According to r2SCAN meta-GGA, Mg on B's site next to a vacancy of N in BN (space group F-43m) has a lowest energy found relative to the nearest pair (charge +2, 2.99 Å apart) of 1.96 eV.
At the r2SCAN with HSE06 band edges level, a Te self-interstitial in zincblende BeTe shows a transition level above valence band (+2/+1) of 0.23 eV, a transition level below conduction band (+2/+1) of 2.47 eV, a transition level above valence band (+1/0) of 0.43 eV and a transition level below conduction band (+1/0) of 2.26 eV.
According to r2SCAN+rVV10, the (001) face of LaSbOSe<sub>2</sub> (space group P4/nmm, No. 129) (Se-terminated, with Sb beneath) has a surface energy of 0.24 J/m².
According to r2SCAN with HSE06 band edges, an Ir self-interstitial in AgIrS<sub>2</sub>O<sub>8</sub> (space group C2/m, No. 12) (under the most favorable growth conditions for the defect) (remark: further charges may be stable) has a formation energy with Fermi level in mid gap of 4.24 eV.